ZrScSb (P4/nmm); BLYP (remark: doubtful: it includes the strain energy of another functional's geometry); ΔH$_{mix}$ relative to Sc$_2$Sb (P4/nmm) and Zr$_2$Sb (P4/nmm): 74.28 meV per atom